Compound; Space group; System; Theory; Remark; Result
Ga2CdSe2Te2; No. 5; -; PBEsol; without LO-TO splitting; highest Γ-point phonon frequency 234 cm^-1
Ga2CuRh4Cr; No. 123; under an applied pressure of 5 GPa; r2SCAN; -; volumetric strain -2.195 %